Simulation summary

Calculations on the reaction Si-H + H2O → Si-OH + H2 of one molecule with one Si-H bond in silicon-rich hydrogenated amorphous silicon nitride (SiN:H) with 13% H (modelled as Si52N56H16) (at one 1.48 Å bond picked as typical, with the attacked Si bonded to 1 H and 3 N, and the leaving H to 1 Si) with r²SCAN+rVV10 (remark: the glass is a bond-switching model) yield a ΔZPE of the pre-reaction complex (vs. free molecule + bare glass) of 0.06 eV, a zero-point energy (ZPE) contribution to the transition state energy, referenced to the isolated molecule and the empty glass of -0.04 eV and a ΔZPE of reaction (free gas + empty glass → reacted glass + gas-phase by-product) of -0.16 eV. With r²SCAN+rVV10, we obtain for the reaction Si-O + HCl → Si-Cl + H-O of one molecule with one Si-O bond in SiO2 (amorphous, Si:OH = 6:1, model formula Si36O75H6) (at one 1.64 Å bond picked for a low transition state, with the attacked Si bonded to 4 O, and the leaving O to 2 Si at an angle of 125° to the bond) (remark: the glass is a bond-switching model) a ΔZPE of the pre-reaction complex (vs. free molecule + bare glass) of 0.04 eV and a change in zero-point energy on reaction (from the free molecule and the empty glass) of 0.14 eV. Calculations on the reaction Ti-O + HF → Ti-F + H-O of one molecule with one Ti-O bond in amorphous TiO2 (at one 1.78 Å bond picked for a low transition state, with the attacked Ti bonded to 5 O, and the leaving O to 2 Ti at an angle of 131° to the bond) with r²SCAN+rVV10 (remark: a learned potential made the glass; other bonds change too; the energy may include a settling of the glass) yield a ΔZPE of the pre-reaction complex (vs. free molecule + bare glass) of 0.06 eV. With r²SCAN+rVV10, we obtain for the reaction Si-O + HCl → Si-Cl + H-O of one molecule with one Si-O bond in porous OSG low-k dielectric (SiCOH) with Si:CH3 = 3:2 (represented by Si27C18O45H54) (at one 1.62 Å bond picked as typical, with the attacked Si bonded to 3 O and 1 C, and the leaving O to 2 Si at an angle of 141° to the bond) (remark: the glass is a bond-switching model) a ΔZPE of the pre-reaction complex (vs. free molecule + bare glass) of 0.05 eV and a change in zero-point energy on reaction (from the free molecule and the empty glass) of 0.13 eV. With r²SCAN+rVV10, we obtain for the reaction B-O + H2O → B-OH + H-O of one molecule with one B-O bond in borosilicate glass (BSG) with 4 B atoms per 15 Si atoms (Si30B8O72 cell) (at one 1.36 Å bond picked for a low transition state, with the attacked B bonded to 3 O, and the leaving O to 1 B and 1 Si at an angle of 141° to the bond) (remark: the glass is a bond-switching model) a ΔZPE of the pre-reaction complex (vs. free molecule + bare glass) of 0.12 eV, a zero-point energy (ZPE) contribution to the transition state energy, referenced to the isolated molecule and the empty glass of 0.00 eV and a change in zero-point energy on reaction (from the free molecule and the empty glass) of 0.10 eV. With r²SCAN+rVV10, we obtain for the reaction Si-F + H2 → Si-H + HF of one molecule with one Si-F bond in FSG dielectric (SiOF) with [F] = 7 at.% (Si36F8O68) (at one 1.59 Å bond picked for a low transition state, with the attacked Si bonded to F at 1.59, O at 1.61, O at 1.61 and O at 1.61 Å, and the leaving F to 1 Si) (remark: the glass is a bond-switching model) a ΔZPE of the pre-reaction complex (vs. free molecule + bare glass) of 0.05 eV, a zero-point energy (ZPE) contribution to the transition state energy, referenced to the isolated molecule and the empty glass of 0.12 eV and a ΔZPE of reaction (free gas + empty glass → reacted glass + gas-phase by-product) of 0.14 eV. With r²SCAN+rVV10, we obtain for the reaction Si-O + NH3 → Si-NH2 + H-O of one molecule with one Si-O bond in amorphous phase of Si2N2O (at one 1.63 Å bond picked for a low transition state, with the attacked Si bonded to 3 O and 1 N, and the leaving O to 2 Si at an angle of 122° to the bond) (remark: a learned potential made the glass) a ΔZPE of the pre-reaction complex (vs. free molecule + bare glass) of 0.15 eV. With r²SCAN+rVV10, we obtain for the reaction Si-H + HF → Si-F + H2 of one molecule with one Si-H bond in a-SiCN:H with 21 at.% H (modeled as Si46N32C26H28) (at one 1.49 Å bond picked for a low transition state, with the attacked Si bonded to 1 H, 1 N and 2 C, and the leaving H to 1 Si) (remark: the glass is a bond-switching model; other bonds change too; this glass's gap and easiest reactions may be those of defects) a ΔZPE of the pre-reaction complex (vs. free molecule + bare glass) of 0.03 eV and a ΔZPE of reaction (free gas + empty glass → reacted glass + gas-phase by-product) of -0.15 eV. Calculations on the reaction Si-Si + H2O → Si-OH + H-Si of one molecule with one Si-Si bond in a-SiOₓ (x = 1.75, Si40O70 model) (at one 2.35 Å bond picked for a low product and as typical, with the attacked Si bonded to 3 O and 1 Si, and the leaving Si to 3 O and 1 Si at angles of 102°, 103° and 132° to the bond) with r²SCAN+rVV10 (remark: the glass is a bond-switching model) yield a ΔZPE of the pre-reaction complex (vs. free molecule + bare glass) of 0.08 eV and a change in zero-point energy on reaction (from the free molecule and the empty glass) of 0.09 eV. Calculations on the reaction Si-N + HBr → Si-Br + H-N of one molecule with one Si-N bond in a-SiCN:H with 39 at.% H (modeled as Si36N22C28H54) (at one 1.76 Å bond picked as typical, with the attacked Si bonded to 1 H, 1 N and 2 C, and the leaving N to 3 Si at angles of 106° and 117° to the bond) with r²SCAN+rVV10 (remark: the glass is a bond-switching model) yield a ΔZPE of the pre-reaction complex (vs. free molecule + bare glass) of 0.06 eV and a change in zero-point energy on reaction (from the free molecule and the empty glass) of 0.15 eV. With r²SCAN+rVV10, we obtain for the reaction P-O + HF → P-F + H-O of one molecule with one P-O bond in B- and P-doped silica glass with B:P:Si = 3:2:14 (simulated as Si28B6P4O75) (at one 1.57 Å bond picked as typical, with the attacked P bonded to 4 O, and the leaving O to 1 P and 1 Si at an angle of 134° to the bond) (remark: the glass is a bond-switching model) a ΔZPE of the pre-reaction complex (vs. free molecule + bare glass) of 0.08 eV and a change in zero-point energy on reaction (from the free molecule and the empty glass) of 0.10 eV. Calculations on the reaction Si-O + H2O → Si-OH + H-O of one molecule with one Si-O bond in amorphous phase of Zn2SiO4 (at one 1.62 Å bond picked as typical, with the attacked Si bonded to 4 O, and the leaving O to 1 Si and 2 Zn at angles of 120° and 141° to the bond) with r²SCAN+rVV10 (remark: a learned potential made the glass; other bonds change too) yield a ΔZPE of the pre-reaction complex (vs. free molecule + bare glass) of 0.14 eV. Calculations on the reaction Ga-O + H2 → Ga-H + H-O of one molecule with one Ga-O bond in amorphous phase of InGaZnO4 (at one 1.84 Å bond picked for a low product, with the attacked Ga bonded to 4 O, and the leaving O to 2 Ga and 1 Zn at angles of 89° and 96° to the bond) with r²SCAN+rVV10 (remark: a learned potential made the glass) yield a ΔZPE of the pre-reaction complex (vs. free molecule + bare glass) of 0.20 eV. With r²SCAN+rVV10, we obtain for the reaction Zr-O + H2O → Zr-OH + H-O of one molecule with one Zr-O bond in amorphous ZrSiO4 (at one 2.02 Å bond picked for a low product, with the attacked Zr bonded to 6 O, and the leaving O to 3 Zr at angles of 92° and 159° to the bond) (remark: a learned potential made the glass; other bonds change too) a ΔZPE of the pre-reaction complex (vs. free molecule + bare glass) of 0.13 eV. Calculations on the reaction Si-Si + HF → Si-F + H-Si of one molecule with one Si-Si bond in hydrogenated amorphous silicon, with 10% H (modelled as H12Si108) (at one 2.49 Å bond picked for a low transition state, with the attacked Si bonded to 4 Si, and the leaving Si to 4 Si at angles of 82°, 111° and 132° to the bond) with r²SCAN+rVV10 (remark: a learned potential made the glass; some cells of the glass have a lower form) yield a ΔZPE of the pre-reaction complex (vs. free molecule + bare glass) of 0.03 eV and a change in zero-point energy on reaction (from the free molecule and the empty glass) of 0.02 eV. Calculations on the reaction Al-O + H2O → Al-OH + H-O of one molecule with one Al-O bond in amorphous phase of Al3O3N (at one 1.72 Å bond picked as typical, with the attacked Al bonded to 3 O and 1 N, and the leaving O to 3 Al at angles of 109° and 144° to the bond) with r²SCAN+rVV10 (remark: a learned potential made the glass; other bonds change too; includes a lasting rearrangement of the glass) yield a ΔZPE of the pre-reaction complex (vs. free molecule + bare glass) of 0.14 eV. Calculations on the reaction S-S + HF → S-F + H-S of one molecule with one S-S bond in amorphous phase of GeS2 (at one 2.06 Å bond picked for a low transition state, with the attacked S bonded to 2 S, and the leaving S to 1 S and 1 Ge at an angle of 96° to the bond) with r²SCAN+rVV10 (remark: a learned potential made the glass) yield a ΔZPE of the pre-reaction complex (vs. free molecule + bare glass) of 0.04 eV and a change in zero-point energy on reaction (from the free molecule and the empty glass) of 0.02 eV. Calculations on the reaction Si-O + H2O → Si-OH + H-O of one molecule with one Si-O bond in amorphous phase of Si4O5N2 (at one 1.67 Å bond picked for a low product, with the attacked Si bonded to 3 O and 1 N, and the leaving O to 2 Si at an angle of 91° to the bond) with r²SCAN+rVV10 (remark: a learned potential made the glass) yield a ΔZPE of the pre-reaction complex (vs. free molecule + bare glass) of 0.10 eV and a change in zero-point energy on reaction (from the free molecule and the empty glass) of 0.12 eV. Calculations on the reaction Si-O + H2O → Si-OH + H-O of one molecule with one Si-O bond in amorphous MgSiO3 (at one 1.62 Å bond picked as typical, with the attacked Si bonded to 4 O, and the leaving O to 2 Si at an angle of 122° to the bond) with r²SCAN+rVV10 (remark: a learned potential made the glass; other bonds change too) yield a ΔZPE of the pre-reaction complex (vs. free molecule + bare glass) of 0.14 eV. With r²SCAN+rVV10, we obtain for the reaction Si-O + H2O → Si-OH + H-O of one molecule with one Si-O bond in low-k organosilicate glass (SiCOH) with a 1:3 CH3:Si ratio (Si30C10O55H30 supercell) (at one 1.64 Å bond picked for a low transition state, with the attacked Si bonded to 3 O and 1 C, and the leaving O to 2 Si at an angle of 124° to the bond) (remark: the glass is a bond-switching model) a ΔZPE of the pre-reaction complex (vs. free molecule + bare glass) of 0.08 eV, a zero-point energy (ZPE) contribution to the transition state energy, referenced to the isolated molecule and the empty glass of 0.00 eV and a change in zero-point energy on reaction (from the free molecule and the empty glass) of 0.11 eV. Calculations on the reaction Ge-O + H2 → Ge-H + H-O of one molecule with one Ge-O bond in amorphous GeO2 (at one 1.76 Å bond picked as typical, with the attacked Ge bonded to 4 O, and the leaving O to 2 Ge at an angle of 126° to the bond) with r²SCAN+rVV10 (remark: a learned potential made the glass) yield a ΔZPE of the pre-reaction complex (vs. free molecule + bare glass) of 0.06 eV. With r²SCAN+rVV10, we obtain for the reaction Si-CH3 + HF → Si-F + CH4 of one molecule with one Si-CH3 bond in organosilicate glass (SiCOH) with one methyl group to each Si (modelled as Si22C22O33H66) (at one 1.84 Å bond picked as typical, with the attacked Si bonded to 3 O and 1 C, and the leaving C to 3 H and 1 Si at angles of 109°, 111° and 113° to the bond) (remark: the glass is a bond-switching model) a ΔZPE of the pre-reaction complex (vs. free molecule + bare glass) of 0.07 eV, a zero-point energy (ZPE) contribution to the transition state energy, referenced to the isolated molecule and the empty glass of -0.02 eV and a ΔZPE of reaction (free gas + empty glass → reacted glass + gas-phase by-product) of 0.04 eV. With r²SCAN+rVV10, we obtain for the reaction Si-O + H2 → Si-H + H-O of one molecule with one Si-O bond in amorphous Si42C10O64 cell representing H-free SiOC with 9 at.% C (at one 1.61 Å bond picked as typical, with the attacked Si bonded to 4 O, and the leaving O to 2 Si at an angle of 129° to the bond) (remark: the glass is a bond-switching model) a ΔZPE of the pre-reaction complex (vs. free molecule + bare glass) of 0.15 eV. Calculations on the reaction B-N + NH3 → B-NH2 + H-N of one molecule with one B-N bond in amorphous sp²-bonded BN (at one 1.47 Å bond picked as typical, with the attacked B bonded to 3 N, and the leaving N to 3 B at angles of 110° and 122° to the bond) with r²SCAN+rVV10 (remark: the glass is a bond-switching model; other bonds change too) yield a ΔZPE of the pre-reaction complex (vs. free molecule + bare glass) of 0.16 eV.